First-principles data

At the DFT-r2SCAN level, Ce3Sb2N2 (C2/m) shows an average Bader volume of Ce of 19.7 Å³, an average Bader volume of Sb of 37.6 Å³ and an average Bader volume of N of 14.3 Å³.

At the r2SCAN+rVV10 level, Sr2ScAlSe5 (Cmc21) shows a valence-band separation Ev1 − Ev2 of 0.00 eV.

According to DFT-r2SCAN, tetragonal BaRh4P2 (P42/mnm, No. 136) has a partial DOS of Ba 5d states at EF per eV and Ba atom of 0.23, a partial DOS of Rh 4d states at EF per eV and Rh atom of 0.69 and a partial DOS of P 3p states at EF per eV and P atom of 0.30.

According to r2SCAN+rVV10, triclinic C12H20CuN10O6 (P-1, No. 2) has a ΔHf of -0.19 eV atom⁻¹.